## NiSi [Pnma], MnP-type structure, axes b < a < c, in shear on (101) along [010], other stresses relaxed
DFT (r2SCAN) results
Ni–Ni distance for the most elongated Ni–Ni neighbor pair under 11.4% shear strain: 2.921 Å

## Ni [Fm-3m], under (111)[11-2] shear, all other stress components relaxed
DFT (PBEsol) results
Ni–Ni distance for the most elongated Ni–Ni neighbor pair under 0% shear strain: 2.450 Å
Ni–Ni distance for the most elongated Ni–Ni neighbor pair under 1.4% shear strain: 2.465 Å
Ni–Ni distance for the most elongated Ni–Ni neighbor pair under 3.5% shear strain: 2.488 Å
Ni–Ni distance for the most elongated Ni–Ni neighbor pair under 7% shear strain: 2.528 Å
Ni–Ni distance for the most elongated Ni–Ni neighbor pair under 10.5% shear strain: 2.572 Å
Ni–Ni distance for the most elongated Ni–Ni neighbor pair under 12.2% shear strain: 2.594 Å